First-principles data

Formula  System  Method  Remark  Mean of 32 per-site averages of the initial-state O 1s XPS binding energy shift for oxygen within 4 Å of the defect, with respect to the same atoms in its absence [eV]  Initial-state O 1s core-electron binding energy shift (ΔCEBE) from the same atoms in the defect-free host, averaged over O within 4 Å of the defect, minimum of 32 sites sampled [eV]  Initial-state O 1s BE shift (avg. over O within 4 Å of the defect vs. same atoms without it, max. of 32 sites) [eV]
amorphous InGaZnO4 of low density (5.24 g/cm³)  interstitial H (charge -1)  r²SCAN  not checked against measurements; a learned potential made the glass; without the cell's charged background, about 0.2 eV higher per unit of positive charge; with the core hole its sign may differ; some sites aren't minima in HSE06; some sites include a lasting rearrangement of the glass; most sites probably have a lower form  -0.11  -0.27  0.21